Computed values

formula & space group & case & theory & remark & result \\
\hline
K3H2F & Immm, #71 & (100) slab, 9.7 Å film & PBEsol+D3(BJ) & doubtful: it includes the strain energy of another functional's geometry & γ_surf 0.50 J m-2 \\
YLaO4 & Cm, #8 & (010) slab, 7.9 Å film & r2SCAN meta-GGA & - & average nearest-neighbor distance ⟨dNN⟩ 1.980 Å; slab thickness between the outermost nuclei 6.054 Å; shortest interatomic distance 1.485 Å \\
Pd2Pt3Fe4 & C2/m, #12 & (001) slab, 15.3 Å film & r2SCAN meta-GGA & - & average nearest-neighbor distance ⟨dNN⟩ 2.548 Å; slab thickness between the outermost nuclei 14.05 Å; shortest interatomic distance 2.437 Å \\
W2Nb2S5Te3 & P3m1, #156 & neutral Te on the S site (site 5 of 5), 36-atom cell, from the pure elements & r2SCAN+D3(BJ)-ATM & - & defect formation enthalpy ΔHf 1.04 eV \\
Au2CuTe4 & C2/m, #12 & - & AM05 & - & volume per atom 24.2 Å^3/atom \\
Y3AsTe2 & P-3m1, #164 & Sc replacing Y (next to 3 As and 3 Te), 1 in 12 & r2SCAN meta-GGA & - & ΔE_sub 0.62 eV \\
Ba2CN2BrI & Cm & neutral I vacancy, 28-atom cell & r2SCAN meta-GGA & - & total magnetization of the cell 1.002 μ_B; maximum site-projected spin moment 0.020 μ_B \\
PdBa6N & R-3, #148 & C replacing N, 1 in 4 & r2SCAN+SOC & - & electronic DOS in a window of about ±0.4 eV centered on the Fermi energy 0.945 states/eV per atom \\